First-principles data

[Meep, on r2SCAN] Y8Sc7Ga (P-6m2), gap: HSE06, wavelength: 193, period: 100, width: 30, height: 150: wire-grid extinction ratio at 193 nm = 9.7 dB, wire-grid transmittance at 193 nm = 23 %
[r2SCAN+rVV10] beta-TaON (No. 14): formation energy = -2.24 eV per atom
[r2SCAN+rVV10] trigonal SrCu2GeS4 (No. 154): bulk modulus = 68 GPa
[r2SCAN] monoclinic NiTeO4(11-1) surface (No. 14): surface energy = 1.03 J/m²
[AMSET without the carriers' screening of phonons (r2SCAN's bands fitted to HSE06's, with spin-orbit coupling)] orthorhombic ordered CdTe0.25Se0.75 (No. 25): mobility of electrons at 300 K by AMSET = 468 cm²/(V s), peak power factor with electrons at 300 K by AMSET = 2.7 μW/(cm K²), Seebeck coefficient with 10¹⁹ electrons per cm³ at 300 K by AMSET = -77 μV/K, peak figure of merit with electrons at 300 K for an assumed lattice = 0.08, mobility of electrons at 300 K by AMSET along the second-best axis = 468 cm²/(V s), rate at which polar phonons scatter electrons in the pure crystal at 300 K = 32.0 per ps
[r2SCAN] orthorhombic Sr5Nb5O17 (No. 58): computed band gap = 0.00 eV
[HSE06] orthorhombic ordered Mg0.75Zn0.25O (No. 31): magnetic moment = 0.00 μB per atom
[r2SCAN] tetragonal Mn2FeZnN (No. 123): computed band gap = 0.00 eV